transition-state theory on HSE06-D3(BJ)//r²SCAN+rVV10 with a ωB97M-V cluster correction predicts that the etch step (*O)3Si(CH3) + H2O(g) → (*O)3Si(OH) + CH4(g) (H2O replacing CH3) on a-SiO2 with 4.1 Si-CH3 groups/nm² (at the Si that starts bonded to O at 1.62, O at 1.64, O at 1.67 and C at 1.85 Å, whose 1.85 Å bond breaks, 1.45 nm² cell) (remark: r2SCAN+rVV10 missed its lab check on barriers; may include the release of crowding strain; one patch of a glass that a learned potential made; one site of one small amorphous model) has a log base 10 of the number of barrier crossings per second per open site from the gas at 25 °C and 1 Torr of -29.3, a log base 10 of the number of barrier crossings per second per open site from the gas at 250 °C and 1 Torr of -15.9, a log base 10 of the number of barrier crossings per second per open site from the gas at 600 °C and 1 Torr of -8.6, a log10 k (k in s⁻¹, reaction from the adsorbed state, 25 °C) of -24.9, a log10 k (k in s⁻¹, reaction from the adsorbed state, 250 °C) of -9.6 and a log10 k (k in s⁻¹, reaction from the adsorbed state, 600 °C) of -1.4.

transition-state theory on HSE06-D3(BJ)//r²SCAN+rVV10 predicts that the reaction SiH3CH3(g) + H* → SiH2CH3* + H2(g) (exchange with a surface group; the molecule's Si atom gives one of its own H atoms to the leaving group, and takes the surface's) at a surface Si atom on Si(110):H (1.25 nm² cell) (remark: not checked against measurements; a lower path may exist) has a decadic logarithm of the rate of passage over the barrier (s⁻¹ per empty site) starting from gas at 1 Torr and 400 °C of -13.1, a decadic logarithm of the rate of passage over the barrier (s⁻¹ per empty site) starting from gas at 1 Torr and 600 °C of -9.0, a decadic logarithm of the rate of passage over the barrier (s⁻¹ per empty site) starting from gas at 1 Torr and 800 °C of -6.5, a decadic logarithm of the rate of passage over the barrier (s⁻¹ per empty site) starting from gas at 1 Torr and 1000 °C of -4.6, a base-10 logarithm of the forward reaction rate constant (s⁻¹) from the adsorbed complex at 400 °C of -5.3 and a base-10 logarithm of the forward reaction rate constant (s⁻¹) from the adsorbed complex at 600 °C of -1.0.